Relaxed structures from a DFT study of Ni on In's site at the P core of the 90° Shockley partial in InP (F-43m)

They can include metastable forms and reference structures, such as a clean host or a free molecule. Learned potentials proposed many of the starting structures, and made any amorphous part.

The defect in the dipole's cell (In287NiP288, charge +1, net moment 2 μB), relaxed in r2SCAN:
576
Lattice="20.4103 -20.5032 0.021 22.9027 20.5032 -0.0398 0 0 16.707" pbc="T T T"
P 11.419 -10.682 0.019
P 21.145 -7.261 0.005
P 28.307 -7.259 0.005
In 8.951 -6.4 0.012
In 23.558 -6.396 0.001
In 30.71 -6.416 0.016
P 30.783 -3.86 0.019
P 8.858 -3.835 0.01
P 23.715 -3.837 -0.003
In 18.933 -2.986 0.003
P 3.57 -0.446 0.019
P 19.325 -0.446 0.005
In 8.173 0.441 0.036
P 36.879 2.936 -0.009
P 22.063 2.986 -0.005
P 15.007 3.109 -0.008
In 17.387 3.915 0.001
In 24.487 3.858 -0.009
P 31.885 6.34 0.035
P 24.595 6.415 -0.004
P 17.439 6.455 0.006
In 34.307 7.232 -0.011
In 19.835 7.289 -0.003
In 27.019 7.254 0
P 12.646 9.817 -0.017
P 19.838 9.837 0.002
P 27.051 9.818 -0.008
In 15.03 10.686 0.012
In 22.234 10.694 -0.012
In 29.471 10.663 0.004
P 14.971 13.235 0.041
P 29.439 13.232 -0.02
P 22.178 13.252 -0.021
In 17.369 14.043 -0.017
In 24.582 14.098 -0.027
In 31.87 3.754 0.103
In 33.212 -3.102 0.183
In 14.556 0.601 0.205
P 33.937 -0.623 0.88
In 12.047 0.637 1.43
P 36.005 -0.629 1.735
P 12.749 -3.719 1.945
In 12.672 -6.311 2.037
P 30.046 -0.501 2.014
In 25.386 0.439 1.994
In 40.855 0.443 2.027
P 11.437 3.067 2.006
In 6.753 3.902 2.029
In 13.801 3.977 2.046
In 9.065 7.306 2.036
P 20.812 16.647 2.035
In 23.204 17.505 2.035
P 22.862 20.057 2.026
P 17.63 -17.51 2.082
In 20.036 -16.65 2.086
P 19.916 -14.096 2.088
P 27.09 -14.061 2.074
In 15.029 -13.273 2.095
In 22.318 -13.237 2.086
P 15.039 -10.69 2.091
P 22.289 -10.683 2.088
P 29.45 -10.666 2.082
In 31.862 -9.879 2.09
In 10.216 -9.788 2.112
In 17.466 -9.827 2.094
In 24.688 -9.817 2.088
P 31.844 -7.35 2.092
P 17.521 -7.258 2.1
P 24.725 -7.265 2.09
P 10.235 -7.196 2.098
In 19.951 -6.405 2.094
In 27.126 -6.415 2.086
P 27.232 -3.861 2.084
P 5.213 -3.835 2.097
P 20.106 -3.844 2.1
In 36.497 -3.145 2.091
In 7.636 -2.963 2.13
In 22.539 -2.972 2.081
In 29.635 -3.043 2.1
In 15.285 -2.943 2.068
P 15.857 -0.442 2.15
P 22.935 -0.429 2.063
In 4.756 0.433 2.11
In 18.249 0.432 2.129
P 4.399 2.977 2.067
P 18.497 2.986 2.092
P 25.705 2.987 2.066
In 35.541 3.709 2.078
In 28.167 3.81 2.073
In 20.899 3.854 2.09
P 35.51 6.31 2.067
P 21 6.41 2.088
P 28.242 6.381 2.082
P 13.845 6.5 2.083
In 30.679 7.218 2.128
In 16.249 7.299 2.088
In 23.404 7.276 2.086
P 16.233 9.842 2.097
P 23.431 9.836 2.08
P 30.706 9.805 2.092
In 18.631 10.678 2.087
In 25.843 10.686 2.079
P 18.573 13.227 2.08
P 25.805 13.25 2.066
In 20.959 14.091 2.066
In 28.221 14.102 2.07
In 34.224 -6.516 2.208
P 7.22 -0.412 2.217
P 33.035 2.872 2.248
P 34.142 -3.984 2.367
In 32.362 0.392 2.637
P 12.186 -0.401 3.851
P 39.571 -0.437 4.046
In 28.831 0.42 4.046
In 37.078 0.419 3.98
In 11.605 -2.909 4.093
P 26.439 -0.439 4.138
In 1.133 0.432 4.143
P 14.909 2.988 4.124
P 36.853 2.965 4.147
P 7.918 3.125 4.145
In 39.289 3.833 4.125
In 10.306 3.977 4.099
P 10.264 6.502 4.124
P 24.423 16.643 4.131
In 19.625 17.523 4.125
P 21.232 -17.521 4.174
In 23.622 -16.65 4.175
P 16.279 -14.108 4.177
P 23.508 -14.102 4.177
In 18.697 -13.249 4.176
In 25.897 -13.239 4.173
P 11.423 -10.692 4.193
P 18.679 -10.688 4.177
P 25.857 -10.694 4.177
In 28.251 -9.856 4.173
In 13.835 -9.78 4.172
In 21.093 -9.83 4.177
P 21.143 -7.272 4.179
P 28.25 -7.321 4.179
P 13.865 -7.19 4.153
In 30.666 -6.586 4.189
In 16.318 -6.374 4.186
In 23.551 -6.403 4.177
In 9.024 -6.284 4.188
P 30.64 -4.067 4.181
P 37.691 -3.9 4.197
P 16.438 -3.807 4.197
P 23.691 -3.848 4.175
P 9.051 -3.67 4.186
In 3.925 -3.01 4.173
In 18.913 -2.971 4.187
In 26.1 -2.986 4.171
P 3.546 -0.46 4.158
P 19.345 -0.434 4.244
In 14.645 0.43 4.206
In 21.786 0.434 4.184
P 29.356 2.942 4.188
P 22.083 2.984 4.171
In 17.311 3.849 4.168
In 24.506 3.85 4.16
P 31.881 6.337 4.242
P 17.398 6.406 4.178
P 24.613 6.414 4.166
In 34.31 7.22 4.163
In 12.664 7.314 4.172
In 19.801 7.258 4.173
In 27.035 7.267 4.167
P 12.643 9.843 4.177
P 19.819 9.812 4.172
P 27.075 9.839 4.163
In 15.052 10.636 4.207
In 22.216 10.678 4.167
In 29.499 10.705 4.173
P 22.165 13.236 4.155
P 29.502 13.293 4.153
In 17.389 14.051 4.181
In 24.566 14.085 4.15
In 8.262 0.618 4.316
In 31.854 3.753 4.334
P 15.02 13.169 4.254
In 32.931 -3.128 4.482
P 32.255 -0.638 5.126
In 10.962 0.633 5.797
P 30.179 -0.633 5.956
P 36.127 -0.508 6.13
In 40.815 0.43 6.139
P 4.396 2.986 6.243
P 11.43 3.09 6.194
In 13.849 3.887 6.237
P 13.835 6.432 6.247
In 9.068 7.302 6.223
In 25.841 10.674 6.249
P 25.799 13.238 6.237
In 20.964 14.095 6.243
In 28.214 14.086 6.235
P 20.816 16.654 6.225
In 23.205 17.514 6.221
P 22.854 20.068 6.182
P 17.605 -17.519 6.258
In 20.018 -16.661 6.261
P 19.905 -14.104 6.268
P 27.091 -14.06 6.271
In 15.071 -13.23 6.267
In 22.309 -13.246 6.268
P 15.055 -10.659 6.257
P 22.281 -10.69 6.269
P 29.452 -10.665 6.263
In 31.858 -9.858 6.292
In 10.217 -9.792 6.28
In 17.482 -9.818 6.265
In 24.679 -9.826 6.265
P 17.534 -7.256 6.261
P 24.712 -7.275 6.269
P 31.846 -7.327 6.302
P 10.232 -7.199 6.275
In 19.961 -6.404 6.268
In 27.116 -6.443 6.273
In 12.67 -6.318 6.261
P 5.201 -3.854 6.252
P 27.199 -3.892 6.273
P 20.115 -3.848 6.267
P 12.738 -3.722 6.261
In 29.599 -3.128 6.264
In 36.495 -3.058 6.28
In 7.621 -2.977 6.252
In 22.547 -2.979 6.274
In 15.25 -2.92 6.302
P 7.058 -0.455 6.293
P 22.941 -0.437 6.276
In 4.656 0.438 6.251
In 18.099 0.439 6.309
In 25.358 0.453 6.261
P 18.475 2.983 6.258
P 25.687 2.998 6.261
In 20.889 3.843 6.252
In 28.133 3.843 6.253
In 35.638 3.829 6.28
In 6.757 3.904 6.264
P 20.995 6.403 6.258
P 28.231 6.405 6.265
P 35.559 6.393 6.253
In 30.667 7.241 6.311
In 16.234 7.269 6.274
In 23.402 7.265 6.251
P 16.234 9.813 6.299
P 23.429 9.827 6.252
P 30.701 9.821 6.269
In 18.631 10.657 6.264
P 18.587 13.205 6.261
In 34.239 -6.515 6.365
P 15.619 -0.374 6.41
P 33.221 2.925 6.434
P 34.176 -3.979 6.503
In 33.844 0.444 6.832
P 10.533 -0.472 8.063
In 29.149 0.423 8.213
In 37.358 0.391 8.169
P 21.23 -17.523 8.348
In 25.898 -13.198 8.35
P 13.892 -7.23 8.33
P 16.481 -3.841 8.35
In 3.958 -2.996 8.348
In 11.28 -2.952 8.262
P 39.752 -0.456 8.273
P 26.65 -0.431 8.273
In 1.124 0.427 8.331
In 21.748 0.44 8.342
P 36.879 2.927 8.35
P 7.941 2.997 8.325
P 22.062 2.988 8.348
P 29.394 2.968 8.318
P 15.007 3.109 8.346
In 39.288 3.846 8.322
In 10.286 3.948 8.297
In 24.486 3.859 8.345
P 24.594 6.416 8.348
P 10.257 6.477 8.308
In 34.306 7.232 8.347
In 12.664 7.28 8.334
In 19.834 7.289 8.35
P 12.649 9.811 8.344
P 27.049 9.818 8.345
In 22.234 10.694 8.341
P 29.438 13.233 8.333
P 22.179 13.252 8.333
In 17.383 14.036 8.345
In 24.582 14.098 8.327
P 24.451 16.658 8.306
In 19.609 17.488 8.327
In 23.62 -16.653 8.353
P 16.282 -14.096 8.359
P 23.518 -14.098 8.354
In 18.7 -13.24 8.359
P 11.419 -10.682 8.373
P 18.68 -10.677 8.359
P 25.88 -10.654 8.353
In 13.842 -9.808 8.353
In 21.094 -9.82 8.358
In 28.281 -9.804 8.35
P 21.146 -7.26 8.361
P 28.308 -7.258 8.36
In 8.95 -6.4 8.365
In 16.336 -6.4 8.353
In 23.559 -6.395 8.361
In 30.712 -6.42 8.386
P 30.789 -3.862 8.386
P 37.66 -3.925 8.375
P 8.857 -3.835 8.362
P 23.722 -3.835 8.365
In 18.933 -2.985 8.357
In 26.143 -2.962 8.373
P 3.571 -0.446 8.374
P 19.325 -0.445 8.358
In 8.173 0.44 8.39
In 17.386 3.915 8.354
P 31.887 6.334 8.396
P 17.439 6.454 8.36
In 27.018 7.254 8.355
P 19.838 9.837 8.355
In 15.041 10.658 8.391
In 29.47 10.664 8.357
P 14.996 13.199 8.449
In 31.879 3.745 8.484
In 14.555 0.601 8.559
In 33.205 -3.127 8.718
P 33.94 -0.628 9.259
In 12.046 0.635 9.784
P 36.014 -0.653 10.089
P 12.748 -3.719 10.298
P 17.633 -17.509 10.437
In 20.038 -16.648 10.44
P 19.919 -14.094 10.443
P 27.092 -14.058 10.428
In 15.027 -13.276 10.449
In 22.321 -13.235 10.441
P 15.038 -10.692 10.445
P 22.294 -10.68 10.443
P 29.454 -10.66 10.435
In 31.864 -9.867 10.447
In 17.465 -9.828 10.448
In 24.694 -9.813 10.445
P 24.735 -7.261 10.446
In 19.95 -6.405 10.449
In 27.136 -6.409 10.45
In 12.672 -6.311 10.39
P 5.215 -3.834 10.45
In 22.536 -2.97 10.441
In 15.283 -2.943 10.421
P 30.073 -0.512 10.371
P 22.939 -0.427 10.418
In 25.393 0.44 10.357
In 40.857 0.444 10.383
P 4.4 2.979 10.421
P 18.497 2.985 10.445
P 25.704 2.989 10.42
P 11.437 3.065 10.36
In 35.532 3.7 10.438
In 28.166 3.81 10.433
In 6.753 3.906 10.383
In 20.898 3.855 10.443
In 13.801 3.974 10.4
P 35.509 6.304 10.421
P 20.999 6.411 10.441
P 28.241 6.381 10.436
P 13.846 6.497 10.439
In 9.066 7.312 10.391
In 16.253 7.288 10.45
In 23.403 7.277 10.439
P 23.431 9.836 10.433
P 30.705 9.807 10.445
In 18.635 10.674 10.445
In 25.843 10.686 10.432
P 18.581 13.221 10.444
P 25.806 13.251 10.42
In 20.964 14.087 10.426
In 28.221 14.103 10.424
P 20.833 16.643 10.407
In 23.217 17.507 10.395
P 22.865 20.059 10.38
In 10.215 -9.788 10.466
P 17.52 -7.258 10.454
P 31.853 -7.343 10.453
P 10.234 -7.195 10.451
P 27.284 -3.859 10.457
P 20.104 -3.843 10.455
In 36.419 -3.188 10.487
In 29.709 -3.064 10.533
In 7.637 -2.963 10.483
P 15.856 -0.443 10.503
In 4.757 0.435 10.464
In 18.248 0.432 10.482
In 30.677 7.22 10.483
P 16.243 9.827 10.471
In 34.219 -6.457 10.578
P 7.221 -0.412 10.572
P 33.042 2.824 10.616
P 34.051 -3.953 10.946
In 32.392 0.316 11.089
P 12.185 -0.402 12.205
In 37.074 0.415 12.327
In 11.605 -2.909 12.447
P 39.571 -0.435 12.398
In 28.86 0.403 12.407
P 21.237 -17.517 12.528
In 23.627 -16.643 12.529
P 16.279 -14.108 12.531
P 23.517 -14.093 12.53
In 18.697 -13.248 12.529
In 25.906 -13.223 12.526
P 11.422 -10.694 12.546
P 18.681 -10.687 12.531
P 25.879 -10.675 12.53
In 13.834 -9.781 12.525
In 21.094 -9.829 12.531
In 28.276 -9.818 12.526
P 21.146 -7.27 12.532
P 28.3 -7.279 12.531
P 13.864 -7.191 12.506
In 30.709 -6.464 12.534
In 16.316 -6.374 12.539
In 23.554 -6.401 12.53
In 9.024 -6.284 12.541
P 23.699 -3.846 12.527
P 9.051 -3.669 12.54
In 3.932 -3.008 12.529
In 18.907 -2.97 12.539
In 26.113 -2.991 12.526
P 3.547 -0.459 12.512
P 26.455 -0.442 12.493
In 1.135 0.436 12.497
In 21.785 0.435 12.536
P 29.356 2.935 12.541
P 14.909 2.986 12.479
P 22.082 2.986 12.524
P 36.855 2.963 12.499
P 7.918 3.126 12.499
In 17.313 3.844 12.524
In 39.288 3.833 12.478
In 24.505 3.852 12.513
In 10.306 3.979 12.453
P 17.402 6.399 12.538
P 24.612 6.415 12.519
P 10.265 6.504 12.478
In 34.308 7.217 12.515
In 12.665 7.318 12.526
In 19.803 7.255 12.529
In 27.034 7.267 12.52
P 12.643 9.846 12.531
P 19.824 9.809 12.53
P 27.075 9.839 12.516
In 22.219 10.676 12.523
In 29.498 10.708 12.525
P 22.17 13.234 12.513
P 29.502 13.295 12.506
In 17.38 14.051 12.538
In 24.57 14.085 12.506
P 24.433 16.643 12.49
In 19.617 17.526 12.479
P 30.937 -3.956 12.557
P 37.689 -3.903 12.559
P 16.434 -3.807 12.55
P 19.344 -0.434 12.597
In 14.644 0.428 12.56
P 31.88 6.334 12.591
In 15.048 10.651 12.565
P 15.011 13.18 12.613
In 8.262 0.619 12.67
In 31.853 3.749 12.676
Ni 32.964 -2.988 12.758
P 32.286 -0.87 13.507
In 10.963 0.634 14.15
P 30.2 -0.649 14.32
P 36.134 -0.493 14.486
In 40.813 0.431 14.491
P 11.43 3.09 14.547
P 22.853 20.07 14.534
P 17.606 -17.518 14.611
In 20.019 -16.66 14.615
P 19.907 -14.103 14.621
P 27.093 -14.055 14.624
In 15.066 -13.234 14.619
In 22.311 -13.245 14.62
P 15.053 -10.662 14.61
P 22.284 -10.689 14.621
P 29.457 -10.657 14.615
In 10.217 -9.792 14.632
In 17.48 -9.82 14.617
In 24.684 -9.825 14.615
In 31.859 -9.837 14.639
P 17.533 -7.257 14.614
P 24.719 -7.275 14.619
P 31.846 -7.311 14.642
P 10.232 -7.199 14.629
In 19.959 -6.405 14.619
In 27.122 -6.441 14.617
In 12.669 -6.318 14.615
P 5.204 -3.854 14.609
P 27.236 -3.897 14.61
P 34.007 -3.854 14.59
P 20.11 -3.848 14.617
P 12.737 -3.722 14.615
In 29.652 -3.152 14.556
In 36.39 -3.059 14.581
In 7.623 -2.976 14.607
In 22.541 -2.978 14.617
P 7.059 -0.454 14.646
P 22.94 -0.437 14.625
In 4.657 0.44 14.605
In 25.359 0.452 14.606
P 4.397 2.989 14.597
P 18.476 2.98 14.614
P 25.686 2.998 14.612
In 20.89 3.842 14.607
In 28.133 3.84 14.602
In 35.626 3.816 14.627
In 6.759 3.908 14.617
In 13.85 3.888 14.59
P 13.835 6.433 14.599
P 20.996 6.402 14.614
P 28.231 6.404 14.617
P 35.555 6.385 14.604
In 9.07 7.311 14.575
In 16.234 7.271 14.628
In 23.403 7.265 14.606
P 16.235 9.814 14.649
P 23.431 9.826 14.608
P 30.701 9.823 14.62
In 18.632 10.658 14.618
In 25.843 10.674 14.604
P 18.586 13.205 14.616
P 25.801 13.238 14.592
In 20.961 14.094 14.596
In 28.215 14.087 14.59
P 20.821 16.653 14.57
In 23.208 17.517 14.573
In 34.205 -6.393 14.673
In 15.248 -2.921 14.656
In 18.099 0.438 14.663
In 30.665 7.244 14.657
P 15.618 -0.375 14.764
P 33.209 2.906 14.77
In 33.814 0.409 15.12
P 10.534 -0.471 16.417
In 29.147 0.411 16.535
In 37.356 0.402 16.518
In 11.281 -2.952 16.617
P 39.747 -0.453 16.626
P 26.643 -0.433 16.621
In 10.286 3.95 16.649
In 19.589 17.49 16.65
P 21.23 -17.523 16.702
In 23.619 -16.653 16.707
P 16.282 -14.093 16.712
P 23.518 -14.098 16.707
In 18.7 -13.238 16.711
In 25.898 -13.199 16.703
P 18.679 -10.677 16.711
P 25.88 -10.655 16.706
In 13.842 -9.808 16.705
In 21.094 -9.82 16.709
In 28.281 -9.804 16.702
P 13.892 -7.23 16.684
In 16.336 -6.401 16.706
P 37.632 -3.917 16.663
P 16.481 -3.842 16.703
In 3.957 -2.996 16.703
In 26.134 -2.964 16.688
In 1.123 0.426 16.684
In 21.747 0.439 16.692
P 7.942 2.998 16.677
P 29.391 2.961 16.668
In 39.289 3.85 16.673
P 10.258 6.479 16.658
In 12.664 7.285 16.684
P 24.45 16.658 16.66
